First-principles data

1. monoclinic RbP2BiSe6 (space group P2_1), keeping the KP2BiSe6 lattice: DFT-PBE mean distance to the nearest neighbour 2.395 Å, mean distance from the Rb site to its 8 nearest neighbours 3.621 Å
2. orthorhombic BiSbO4 (space group Cmmm), (001) plane strained biaxially by +1.6%, remaining dimensions unchanged: DFT-PBEsol mean distance to the nearest neighbour 2.073 Å, shortest distance from Bi to its first shell of neighbours 2.321 Å, longest distance from Bi to its first shell of neighbours 2.436 Å
3. orthorhombic TiWSi4 (space group Amm2), (001) plane strained biaxially by +1.6%, remaining dimensions unchanged: DFT-PBE mean distance to the nearest neighbour 2.594 Å, shortest distance from Ti to its first shell of neighbours 2.674 Å, longest distance from Ti to its first shell of neighbours 2.727 Å
4. CoCrS2Br2, sheet, strained +0.8% along both in-plane axes: DFT-PBEsol mean distance to the nearest neighbour 2.327 Å, height between the outermost atoms 5.452 Å, shortest distance from Co to its first shell of neighbours 2.228 Å, longest distance from Co to its first shell of neighbours 2.381 Å
5. tetragonal LaYTi2O6 (space group P4/mmm), keeping the LaYAl2O6 lattice: DFT-PBEsol mean distance to the nearest neighbour 2.008 Å, mean distance from the Ti site to its 6 nearest neighbours 1.863 Å
6. hexagonal CaCdSn (space group P-62m), sheared by +3.38% between the [11-20] and [1-100] axes: DFT (LDA) mean distance to the nearest neighbour 2.950 Å, shortest distance from Sn to its first shell of neighbours 2.819 Å, longest distance from Sn to its first shell of neighbours 3.201 Å
7. HfRuB (space group P-62m), on the lattice of HfFeB: DFT-PBEsol mean distance to the nearest neighbour 2.311 Å, mean distance from the Ru site to its 12 nearest neighbours 2.540 Å
8. hexagonal TiZn2 (space group P6_3/mmc), keeping the TiMn2 lattice: DFT-PBE mean distance to the nearest neighbour 2.479 Å, mean distance from the Zn site to its 6 nearest neighbours 2.387 Å
9. hexagonal CdIn2SiO6 (space group P-6m2), keeping the CdIn2GeO6 lattice: DFT (r2SCAN) mean distance to the nearest neighbour 1.942 Å, mean distance from the Si site to its 5 nearest neighbours 1.860 Å
10. tetragonal Mg2CdZnS4 (space group I-42m), (001) plane strained biaxially by +2.4%, remaining dimensions unchanged: DFT-PBE mean distance to the nearest neighbour 2.456 Å, shortest distance from Cd to its first shell of neighbours 2.608 Å, longest distance from Cd to its first shell of neighbours 2.608 Å
11. rhombohedral CoNiGe2Si2 (space group R-3m), sheared by +2.25% between the [1-100] and [0001] axes: DFT-PBEsol mean distance to the nearest neighbour 2.343 Å, shortest distance from Ge to its first shell of neighbours 2.328 Å, longest distance from Ge to its first shell of neighbours 2.403 Å
12. tetragonal Ca2Cu6P5 (space group I4/mmm), (001) plane strained biaxially by +2%, remaining dimensions unchanged: DFT-PBE mean distance to the nearest neighbour 2.478 Å, shortest distance from Ca to its first shell of neighbours 3.087 Å, longest distance from Ca to its first shell of neighbours 3.229 Å
13. Pb3CdSe2Te2 (space group R3m), +1.5% shear strain between [11-20] and [1-100]: DFT-PBEsol mean distance to the nearest neighbour 3.006 Å, shortest distance from Se to its first shell of neighbours 2.863 Å, longest distance from Se to its first shell of neighbours 3.068 Å
14. Nb2MoRu9 (space group P4/mmm), -4.5% biaxial strain in the (110) plane, other dimensions held: DFT (r2SCAN) mean distance to the nearest neighbour 2.604 Å, shortest distance from Mo to its first shell of neighbours 2.604 Å, longest distance from Mo to its first shell of neighbours 2.727 Å
15. cubic FeNi2O4 (space group Fd-3m), (001) plane strained biaxially by +1.5%, remaining dimensions unchanged: DFT-PBE (remark: doubtful) mean distance to the nearest neighbour 1.872 Å, shortest distance from O to its first shell of neighbours 1.817 Å, longest distance from O to its first shell of neighbours 2.028 Å
16. ScTaCdAs (space group Pmmn), on the lattice of ScTaZnAs: DFT (r2SCAN) mean distance to the nearest neighbour 2.550 Å, mean distance from the Cd site to its 6 nearest neighbours 2.783 Å
17. TaNbO5 (space group Pm), +2.4% biaxial strain in the (010) plane, other dimensions held: DFT-PBE mean distance to the nearest neighbour 1.934 Å, shortest distance from Ta to its first shell of neighbours 1.946 Å, longest distance from Ta to its first shell of neighbours 2.211 Å
18. moissanite-6H (SiC), (0001) plane strained biaxially by +1.5%, remaining dimensions unchanged: DFT-PBE mean distance to the nearest neighbour 1.907 Å, shortest distance from Si to its first shell of neighbours 1.904 Å, longest distance from Si to its first shell of neighbours 1.919 Å
19. SnSSe, sheet, +2% biaxial strain in its plane: DFT-PBEsol mean distance to the nearest neighbour 2.638 Å, height between the outermost atoms 3.187 Å, shortest distance from Sn to its first shell of neighbours 2.600 Å, longest distance from Sn to its first shell of neighbours 2.711 Å
20. trigonal InAl5N6 (space group P3m1), sheared by +5.4% between the [0001] and [11-20] axes: DFT-PBEsol mean distance to the nearest neighbour 1.907 Å, shortest distance from N to its first shell of neighbours 1.877 Å, longest distance from N to its first shell of neighbours 2.065 Å
21. orthorhombic FePtB2 (space group Amm2), keeping the FeNiB2 lattice: DFT-PBE mean distance to the nearest neighbour 1.928 Å, mean distance from the Pt site to its 7 nearest neighbours 2.165 Å
22. Sn2GeSi (space group Pmm2), +1.5% biaxial strain in the (001) plane, other dimensions held: DFT-PBEsol mean distance to the nearest neighbour 2.578 Å, shortest distance from Si to its first shell of neighbours 2.513 Å, longest distance from Si to its first shell of neighbours 2.624 Å
23. tetragonal CrFePd6 (space group I4mm), +1.5% uniaxial deformation along [110], cell otherwise fixed: DFT (LDA) (remark: doubtful: the run may have ended in a false, metastable or unconverged electronic or spin state) mean distance to the nearest neighbour 2.656 Å, shortest distance from Fe to its first shell of neighbours 2.641 Å, longest distance from Fe to its first shell of neighbours 2.708 Å
24. rhombohedral MgZn4O5 (space group R-3m), sheared by +3.38% between the [0001] and [11-20] axes: DFT-PBE mean distance to the nearest neighbour 2.128 Å, shortest distance from Zn to its first shell of neighbours 2.133 Å, longest distance from Zn to its first shell of neighbours 2.221 Å
25. orthorhombic KScSn2O6 (space group Amm2), keeping the KScTi2O6 lattice: DFT (r2SCAN) mean distance to the nearest neighbour 2.028 Å, mean distance from the Sn site to its 6 nearest neighbours 1.971 Å
26. rhombohedral VGe2Sb (space group R3m), (0001) plane strained biaxially by +3.6%, remaining dimensions unchanged: DFT-PBEsol mean distance to the nearest neighbour 2.613 Å, shortest distance from V to its first shell of neighbours 2.567 Å, longest distance from V to its first shell of neighbours 2.778 Å
27. tetragonal Ru2Co2PtAl5 (space group P4mm), +2.4% uniaxial deformation along [001], cell otherwise fixed: DFT-PBE mean distance to the nearest neighbour 2.557 Å, shortest distance from Pt to its first shell of neighbours 2.672 Å, longest distance from Pt to its first shell of neighbours 3.124 Å
28. tetragonal CoRu (space group P4/nmm), keeping the CoFe lattice: DFT-PBEsol mean distance to the nearest neighbour 2.418 Å, mean distance from the Ru site to its 12 nearest neighbours 2.524 Å
29. monoclinic GeSiN2O (space group Cm), (001) plane strained biaxially by -3.6%, remaining dimensions unchanged: DFT-PBEsol mean distance to the nearest neighbour 1.693 Å, longest distance from Ge to its first shell of neighbours 1.828 Å
30. monoclinic PdNi3SiGe3 (space group Pm), sheared by +1.12% between the [001] and [010] axes: DFT-PBEsol mean distance to the nearest neighbour 2.344 Å, shortest distance from Pd to its first shell of neighbours 2.420 Å, longest distance from Pd to its first shell of neighbours 2.874 Å
31. RhO2, sheet, strained +2% along both in-plane axes: DFT-PBEsol mean distance to the nearest neighbour 1.998 Å, height between the outermost atoms 1.765 Å, shortest distance from O to its first shell of neighbours 1.998 Å, longest distance from O to its first shell of neighbours 1.998 Å
32. SnGeSb4Te8, sheet, strained +1% along both in-plane axes: DFT-PBEsol mean distance to the nearest neighbour 2.986 Å, height between the outermost atoms 10.79 Å, shortest distance from Ge to its first shell of neighbours 2.987 Å, longest distance from Ge to its first shell of neighbours 2.993 Å